First-principles data

DFT (LDA) run on W3MoSe4Te4 (space group Pm), Cl substituting for Te (site 3 of 4), 1 in 8 (remark: doubtful: it includes the strain energy of another functional's geometry) finished: ΔE_sub = -0.9 eV
SevenNet-0 (machine-learned potential) run on trigonal GaAlNP (space group P3m1), Te incorporated on the P sublattice (next to 1 Al and 3 Ga), -1% biaxial strain in the (0001) plane (indexed on the ordered cell), 1 in 8 finished: ΔE_sub = 1.0 eV
MS2 run on rhombohedral Ta3NbC3 (space group R3m), N incorporated on the C sublattice (site 2 of 3), 1-in-12 replacement (remark: doubtful: it includes the strain energy of another functional's geometry) finished: ΔE_sub = -1.0 eV
PET-MAD-S 1.6 (machine-learned potential) run on trigonal Ga5AlP4As2 (space group P3m1), Zn incorporated on the Ga sublattice (site 3 of 5), 1-in-15 replacement finished: ΔE_sub = 0.3 eV
MACE-MPA-0 (machine-learned potential) run on cubic Zn4SeS3 (space group P-43m), Ga incorporated on the Zn sublattice, 1-in-16 replacement finished: ΔE_sub = 0.6 eV
SevenNet-l3i5 (machine-learned potential) run on Hf2Zr3NbN6 (space group P3m1), V substituting for Nb, 1 in 4 finished: ΔE_sub = 1.0 eV
DFT-r2SCAN run on orthorhombic PtNiSi2 (space group Pmn2_1), Fe incorporated on the Ni sublattice, 1-in-8 replacement (remark: doubtful: it includes the strain energy of another functional's geometry) finished: ΔE_sub = 0.4 eV
DFT-PBE run on orthorhombic InGaPAs (space group Pmm2), Sn incorporated on the In sublattice, biaxial ε∥ = -1% on (001) ≡ {001}_tet, doping level 1/8 (remark: doubtful) finished: ΔE_sub = 1.0 eV
WC run on Co3NiSi4 (space group R3), Mn substituting for Ni, 1 in 4 (remark: doubtful: it includes the strain energy of another functional's geometry) finished: ΔE_sub = -0.1 eV
DFT-r2SCAN run on A15 Ti3Ir (space group Pm-3n), Pt incorporated on the Ir sublattice, 1-in-8 replacement (remark: doubtful: it includes the strain energy of another functional's geometry) finished: ΔE_sub = -0.3 eV
r2SCAN+D3(BJ) run on trigonal MoVSeTe3 (space group P3m1), Sb incorporated on the Te sublattice (site 1 of 3), 1-in-12 replacement finished: ΔE_sub = 1.3 eV
DFT-PBE run on wurtzite CdTe (space group P63mc), Cl substituting for Te, 1 in 18 (remark: doubtful) finished: ΔE_sub = 0.2 eV
DFT-PBEsol run on orthorhombic GeSiO4 (space group Cmmm), Bi incorporated on the Si sublattice, 1-in-4 replacement (remark: doubtful) finished: ΔE_sub = 7.7 eV
DFT-PBE run on orthorhombic Sn2S3Se (space group Ima2), Sb incorporated on the Sn sublattice (next to 5 S and 1 Se), 1-in-8 replacement finished: ΔE_sub = 0.8 eV
MACE-MPA-0 (machine-learned potential) run on BiSbSTe2, Sn incorporated on the Bi sublattice in a sheet, 1-in-4 replacement finished: ΔE_sub = 0.1 eV
r2SCAN+D3(BJ) run on zinc silicate phase II, Sb incorporated on the Zn sublattice, 1-in-8 replacement (remark: doubtful: it includes the strain energy of another functional's geometry) finished: ΔE_sub = 4.2 eV
SevenNet-l3i5 (machine-learned potential) run on rhombohedral Ti8C5 (space group R-3m), N incorporated on the C sublattice (site 2 of 3), 1-in-10 replacement finished: ΔE_sub = -1.5 eV
PBE+D3(BJ) run on wurtzite lithium fluoride, S incorporated on the F sublattice, 1-in-18 replacement (remark: doubtful: it includes the strain energy of another functional's geometry) finished: ΔE_sub = 6.2 eV
DFT-r2SCAN run on greenockite (cadmium sulphide), Au incorporated on the Cd sublattice, 1-in-18 replacement finished: ΔE_sub = 2.9 eV
PET-OMat-S (machine-learned potential) run on tetragonal Sr4As2O (space group I4/mmm), Ge incorporated on the As sublattice, 1-in-10 replacement finished: ΔE_sub = 2.0 eV
r2SCAN+SOC run on HfZrCN (space group R3m), Ti substituting for Hf, 1 in 7 (remark: doubtful: it includes the strain energy of another functional's geometry) finished: ΔE_sub = 0.4 eV
DFT (LDA) run on trigonal PbSn2C3 (space group P3m1), In incorporated on the Sn sublattice (site 2 of 2), 1-in-8 replacement (remark: doubtful: it includes the strain energy of another functional's geometry) finished: ΔE_sub = 1.0 eV
DFT-r2SCAN run on trigonal Sn2CdSeTe2 (space group P3m1), As incorporated on the Se sublattice, 1-in-4 replacement finished: ΔE_sub = 1.1 eV
PET-OMAD-S (machine-learned potential) run on rhombohedral RuIr (space group R-3m), Pt incorporated on the Ru sublattice, 1-in-16 replacement finished: ΔE_sub = 0.0 eV